CsRb2Ag3Bi2 (space group R-3m), Pt substituting for Ag, 1 in 12 | r2SCAN | energy of substitution 0.5 eV
Ge₆Ta₂W (space group C222), Ga_Ge center (next to 5 Ge, 2 Ta and 3 W), 1 in 24 | HSE06 (remark: doubtful: it includes the strain energy of another functional's geometry) | energy of substitution -0.4 eV
MgTaPd6 (space group P4/mmm), Cu substituting for Mg, 1 in 4 | MACE-MPA-0 (machine-learned potential) | energy of substitution 1.6 eV
cooperite (platinous sulfide), B_Pt center, 1 in 16 | PBEsol (remark: doubtful: it includes the strain energy of another functional's geometry) | energy of substitution 2.3 eV
Al₅FeHf (space group P4/mmm), Co_Fe center, 1 in 4 | HSE06 | energy of substitution -1.3 eV
Pd3NiGe4 (space group Pm), Sn substituting for Ge (next to 2 Ge, 2 Ni and 4 Pd), 1 in 16 | AM05 (remark: doubtful: it includes the strain energy of another functional's geometry) | energy of substitution 0.1 eV
Al₂Y₈Zn (space group P1̄), La_Y center (next to 2 Al, 10 Y and 1 Zn), 1 in 24 | PET-OMAD-S (machine-learned potential) | energy of substitution 0.2 eV
Al₂Ni₃ (space group Fdd2), Co_Ni center (site 1 of 2), 1 in 18 | SevenNet-0 (machine-learned potential) | energy of substitution 0.3 eV
orthorhombic perovskite strontium zirconium trioxide (space group Pnma), Bi_Zr center, 1 in 8 | r2SCAN | energy of substitution 8.8 eV
beta-silver aluminium oxide, S_O center (3-fold site), 1 in 16 | optPBE-vdW | energy of substitution 2.7 eV
ZnTe (space group P6422), Mg substituting for Zn, 1 in 12 | MACE-MPA-0+D3(BJ) (machine-learned potential) | energy of substitution -0.9 eV
BaPdTe (space group P63/mmc), Y substituting for Ba, 1 in 8 | PBEsol | energy of substitution 1.3 eV
SrCa2Cu2 (space group P4/mbm), La substituting for Sr, 1 in 6 | PET-OMat-S (machine-learned potential) | energy of substitution 0.0 eV
Al₃As₅In₃P (space group Pm), Te_As center (site 3 of 5), 1 in 10 | MACE-MPA-0+D3(BJ) (machine-learned potential) | energy of substitution 0.2 eV
HfSiW (space group Pnma), Li_W center, 1 in 8 | r2SCAN | energy of substitution 0.8 eV
chalcopyrite silver aluminium diselenide, Ge_Se center, 1 in 16 | MS0 (remark: doubtful: it includes the strain energy of another functional's geometry) | energy of substitution 2.8 eV
Si7C3Ge4 (space group P1), Sn substituting for Si (site 6 of 7), 1 in 14 | LDA (remark: doubtful: it includes the strain energy of another functional's geometry) | energy of substitution 0.6 eV
MoVS3Se (space group P1), Ta substituting for Mo (next to 4 S and 2 Se), 1 in 4 | r2SCAN (remark: doubtful: it includes the strain energy of another functional's geometry) | energy of substitution -0.7 eV
AuGaPd₂Sc₄ (space group R3̄m), Zn_Ga center, 1 in 4 | PBEsol | energy of substitution 0.6 eV
YNbSi (space group P4/nmm), Sc substituting for Nb, 1 in 8 | PET-OMat-S (machine-learned potential) | energy of substitution 0.2 eV
As₂In₇P₅ (space group I4̄m2), Pb_In center (site 2 of 4), 1 in 14 | rev-vdW-DF2 (remark: doubtful) | energy of substitution 1.1 eV
scandium orthoaluminate perovskite, Li_Al center, 1 in 8 | PBEsol (remark: doubtful) | energy of substitution 7.2 eV
CdCu₂GeSe₂Te₂ (space group C2), Si_Ge center, 1 in 4 | r2SCAN+rVV10 | energy of substitution -0.2 eV
Cu₂Sb₂SnSr (space group P3̄m1), P_Sb center, 1 in 8 | PBEsol | energy of substitution -0.3 eV